First-principles data

| compound | system | functional | remark | segregation energy at the most stable site, relative to an interstitial site in bulk Cu (negative = favorable segregation) [eV] |
|---|---|---|---|---|
| B at the Σ13 (320)[001] symmetric tilt grain boundary in fcc Cu | one segregated atom for every 0.69 nm² of boundary | DFT-PBEsol | the same calculation in r2SCAN missed its lab check | -1.64 |